Calculated properties

DFT (r2SCAN) run on Na2MgHf2S6 [C2/m] finished: energy separation between the two highest valence bands = 0.00 eV